DFT results

Task: estimate the BEEF-vdW result for a (10-11) film of Al (about 11 Å thick, with Cu for the outermost Al).
Answer: electronic density of states near the Fermi level (within about 0.2 eV) 0.390 states/eV per atom

Task: estimate the TM result for a (110)-oriented surface of CaAgGa4 (#12) (slab thickness = 5.1 Å) (remark: doubtful).
Answer: electronic density of states near the Fermi level (within about 0.2 eV) 0.403 states/eV per atom